First-principles data

* alpha-Hg₃S₂Cl₂ (100), terminated by a half-occupied layer of Cl, with a half-occupied layer of Hg, a half-occupied layer of Cl and Hg beneath: r2SCAN+rVV10 surface energy per unit area 0.41 J m⁻²